Calculated properties

C₁₂H₈AgN₅O₃ in C2, No. 5; HISS+SOC (remark: doubtful); me*: 2.74 m₀
BaCu2TiS4 in I222, at 4.5 GPa; AM05; me*: 0.49 m₀
KBi2NbO6 in R3; LAK (remark: doubtful); me*: 1.11 m₀
ZnN₆ in C2, No. 5, under 2 GPa pressure; vdW-DF2 (remark: doubtful); me*: 1.25 m₀
WO3 in P-421m, -2.4% uniaxial strain along [001]; r²SCAN (remark: doubtful: the cell's symmetry or starting geometry may have kept it from a lower structure); me*: 0.44 m₀ [measured: unstrained WO3 (P21/c): electron mass = 0.9 m_e (298 K, approximate value)]
Li₃NbO₄ in P2/c, No. 13; mBJ; me*: 2.30 m₀
α-AgGaO₂ in R3̄m, No. 166; r²SCAN; me*: 0.35 m₀
Ga₄AlPN₆ in R3, No. 146, with the lattice vectors of Ga₄AlBN₆; GGA-PBEsol; me*: 0.69 m₀
Ge₃S₄Se₂, sheet, with the lattice vectors of Sn₃S₄Se₂; r²SCAN (remark: doubtful); me*: 0.35 m₀
SiH₄ in I4̄3m, No. 217, biaxially strained by -2.4% in the (111) plane; HSE06+D3 (remark: doubtful); me*: 0.85 m₀
Zr₂PdS₆ in P1̄, No. 2, with the lattice vectors of Ti₂PdS₆; r2SCAN+D3(BJ); me*: 0.55 m₀
LiTaO₃ in Cmmm, No. 65; GLLB-SC; me*: 0.65 m₀
NaAlSe2 in I-42d, -0.8% uniaxial strain along [110]; GGA-PBEsol; me*: 0.22 m₀
Zr₂N₂O in I4/mmm, No. 139, biaxially strained by +3% in the (100) plane; LDA (remark: doubtful); me*: 0.36 m₀
NaHgPbSb in F-43m; LAK; me*: 0.12 m₀
As₄Te₃S₃ in Cm, No. 8; rev-vdW-DF2 (remark: doubtful); me*: 0.21 m₀